Computed values

r2SCAN meta-GGA gives tetragonal K₂AgMgF₆ (P4/mmm, No. 123) a maximum local spin magnetic moment μ_spin within a sphere of 0.29 μ_B.
r2SCAN meta-GGA gives Hf2Co5B4 (Fmmm) a maximum local spin magnetic moment μ_spin within a sphere of 0.57 μ_B.
r2SCAN meta-GGA gives monoclinic CrTa₆C₃S₆ (C2/m, No. 12) a maximum local spin magnetic moment μ_spin within a sphere of 3.05 μ_B.
r2SCAN meta-GGA predicts that tetragonal LiGdOSe (P4/nmm, No. 129) has a maximum local spin magnetic moment μ_spin within a sphere of 6.85 μ_B.
r2SCAN+rVV10 predicts that NpCl2F2 (P-1) has a maximum local spin magnetic moment μ_spin within a sphere of 2.61 μ_B.
r2SCAN+rVV10 gives C6H8MnO4 (C2/c) a maximum local spin magnetic moment μ_spin within a sphere of 4.11 μ_B.
r2SCAN meta-GGA gives tetragonal Y₂Co₄InGe₃ (P-4m2, No. 115) a maximum local spin magnetic moment μ_spin within a sphere of 1.39 μ_B.
r2SCAN meta-GGA predicts that orthorhombic TiMn₆Al₆ (Imm2, No. 44) has a maximum local spin magnetic moment μ_spin within a sphere of 2.96 μ_B and an energy of the lowest competing magnetic order relative to the lowest altermagnetic order of -58 meV per magnetic atom.